First-principles data

Formula	Symmetry	System	Method	Remark	Result
wurtzite GaN	-	substitutional Al impurity at the Ga site next to a substitutional Zn impurity at the Ga site (Al_Ga–Zn_Ga), charge 0, spin 1/2, about C1 symmetry, nucleus: Ga with 4 N at 1.95 Å, 5.04 Å from the atom with the most spin	PBEsol on HSE06 geometries	the sign means little, as η is near 1	⁶⁹Ga quadrupole coupling constant 1.65 MHz
β-Ga2O3	C2/m, No. 12	substitutional Ca impurity at the Ga site next to a substitutional Fe impurity at the Ga site (Ca_Ga–Fe_Ga), charge +1, spin 3/2, on the Ga site with 6 O at a mean 2.00 Å and the Ga site with 6 O at a mean 2.00 Å, about C1 symmetry, nucleus: Ga with 6 O at 1.91 to 2.11 Å, 3.06 Å from the atom with the most spin	r2SCAN on HSE06 geometries	the ground state is unsure	⁶⁹Ga quadrupole coupling constant 13.4 MHz; local spin population from Voronoi analysis 0.001 electrons